Computed values

hexagonal Ni6VNb (P-6m2, #187) was studied in DFT-PBEsol, where its longitudinal sound velocity v_l (polycrystalline) equals 6.429 km s⁻¹, its transverse elastic wave velocity in the polycrystal equals 3.377 km s⁻¹ and its Debye temperature Θ_D from the average sound velocity equals 500.1 K.
Within DFT-PBEsol, trigonal AuNiMn6Ta4 (P-3m1, #164) is found to have a longitudinal sound velocity v_l (polycrystalline) of 5.558 km s⁻¹, a transverse elastic wave velocity in the polycrystal of 2.922 km s⁻¹ and a Debye temperature Θ_D from the average sound velocity of 412.1 K.
Within PET-MAD-S 1.6 (machine-learned potential), BaIrGe (P213) is found to have a longitudinal sound velocity v_l (polycrystalline) of 3.567 km s⁻¹, a transverse elastic wave velocity in the polycrystal of 1.646 km s⁻¹ and a Debye temperature Θ_D from the average sound velocity of 187.2 K.
Within DFT-r2SCAN, monoclinic AgAsO2 (C2, #5) (remark: doubtful: two programs disagree under PBEsol) is found to have a longitudinal sound velocity v_l (polycrystalline) of 3.669 km s⁻¹.